| crystal | symmetry | system | functional | remark | frequency of the lowest Γ-point optical mode (negative values denote imaginary frequencies) [1/cm] |
|---|---|---|---|---|---|
| KLuAg8Sb4 | C2/m | - | PET-OMAD-S (machine-learned potential) | - | 35.78 |
| As2 Ru2 Sr1 | I4/mmm | -3% uniaxial strain parallel to [100] | PBEsol | - | 100.5 |
| Al1 As1 In3 P3 | P3m1 | - | PBEsol | - | 39.55 |
| Cs1 Li1 O1 | Cmcm | - | MACE-MPA-0 (machine-learned potential) | doubtful: it relaxed to a cell whose proportions differ from the given one's by over 8% | 42.75 |